## Y₄Zn₃Sn (R3̄m, rhombohedral), cadmium dopant on a tin site (Cd_Sn), x_Cd = 14.3%
WC results
average DOS within approximately ±0.4 eV of the Fermi level: 0.741 states/eV per atom

## La6In2GaGe (F222)
LAK results
average DOS within approximately ±0.4 eV of the Fermi level: 0.720 states/eV per atom

## LaAuSTe (Pbcm), As substituting for S, 1 in 8
PBEsol results
substitution energy E_sub: 2.0 eV

## MgCu₃Zn₉ (P1̄, triclinic), neutral zinc-site vacancy (V_Zn) (12-fold site), 26-atom supercell, referenced to the pure elements
MACE-MPA-0 (machine-learned potential) results
energy of formation: 0.7 eV

## (112̄0) ordered In₀.₄Al₀.₆P₀.₆Sb₀.₄ surface (R3m, rhombohedral), film thickness 4.2 Å
r2SCAN results
average nearest-neighbour interatomic distance: 2.453 Å
film thickness (nucleus to nucleus): 3.366 Å
shortest interatomic contact: 2.284 Å

## NbRuAu (Cmcm, orthorhombic)
r2SCAN results
average DOS within approximately ±0.4 eV of the Fermi level: 0.499 states/eV per atom

## ordered Hf₀.₅Zr₀.₅SSe (Pm, monoclinic), freestanding sheet, 2-layer
PBEsol results
calculated minimum direct band gap: 0.640 eV

## TaSn₃S₆Se₂, neutral sulfur-site vacancy (V_S) (site 3 of 6) in a sheet, supercell of 36 atoms
r2SCAN results
remark: doubtful
electron work function: 5.1 eV